Simulation summary

[r2SCAN] CsK2Au3Sb2 in R-3m: calculated band-gap energy = 1.22 eV
[HSE06] LaBi2O4I in P4/mmm (remark: doubtful: it includes the strain energy of another functional's geometry): E_f = -1.97 eV/atom
[PBEsol] ordered In0.75Ga0.25Sb in I-42m, tetragonal, uniaxially strained by +2% along [110]: volume per atom = 33.3 A^3/atom
[PBEsol] Mo4W2Nb in C2/m, monoclinic, under 4 GPa: electronic DOS in a window of about ±0.2 eV centered on the Fermi energy = 0.488 states/eV per atom
[PET-OMAD-S (machine-learned potential)] Sc5PdIn4 in P4/mmm: E_f = -0.58 eV/atom
[r2SCANh] C6F6 in P2_1/c, monoclinic: calculated band-gap energy = 4.43 eV [experiment: C6F6 (fluorographene): optical gap 3.1 eV (fluorinated graphene paper, approximate, optical transmission)]
[SevenNet-l3i5 (machine-learned potential)] TcTlCsFCl5 in P4mm, tetragonal: Γ-point frequency of the computational cell's topmost phonon branch = 538.0 cm-1, ΔE relative to the Imm2 configuration = -3.062 meV/atom
[HSE06] Zr6CuSn in Pm-3 (remark: doubtful: it includes the strain energy of another functional's geometry): E_f = -0.17 eV/atom